A surface Hf atom (bonded to 3 O and 4 F, and to O of the adsorbate; 2.1 Å below the adsorbate-free surface's top heavy atom) beside intact adsorbed H2O on fluorinated m-HfO2(-111) slab with 18.3 F atoms per nm² of surface (coverage 0.76 per nm²) was studied in PBEsol ΔSCF on r²SCAN+rVV10 geometries (remark: its lab check passed, but had no case like this; the surface is metastable, as it has a lower form; its calibration, in a metal, may not carry over; a bond of the surface opens; less sure for a transition metal in a compound), where its core-level Hf 4f7/2 binding energy (from the vacuum level of the adsorbate-free surface, calibrated to one measured line) equals 24.34 eV.